Calculated properties

[harmonic transition-state theory on RPBE//rev-vdW-DF2] the reaction Ru(chd)* + O* → Ru* + cyclo[CH(O)CH2CH2CHCHCH]* on Ru(0001), chd: 1,3-cyclohexadiene: log10 of the forward rate coefficient in s⁻¹ per surface site at 200 °C, for unit coverages of the reactants = -17.1, log10 of the forward rate coefficient in s⁻¹ per surface site at 300 °C, for unit coverages of the reactants = -12.1, log10 of the forward rate coefficient in s⁻¹ per surface site at 400 °C, for unit coverages of the reactants = -8.5, common logarithm of the rate constant of the back reaction in s⁻¹ per site, at 300 °C and unit coverages = 0.1
[harmonic transition-state theory on rev-vdW-DF2] bond scission of adsorbed MoOF4 that gives MoOF3* and F* on molybdenum (111) (remark: this method missed its lab check on barriers; it probably has a faster way to split): log10(k_f/s⁻¹) at 200 °C = 12.2, log10(k_f/s⁻¹) at 300 °C = 12.3, log10(k_f/s⁻¹) at 400 °C = 12.4, common logarithm of the rate constant of the back reaction in s⁻¹ per site, at 300 °C and unit coverages = 1.5, log10 of the reaction probability per gas-surface collision at 300 °C = 0.0